First-principles data

With PET-OMat-S (machine-learned potential), we obtain for IrRh5Ni3 (P31m) (on the lattice of Co5IrNi3) a minimum optical phonon frequency ω$_{min}$ at the Γ point (imaginary modes negative) of 128.5 cm⁻¹.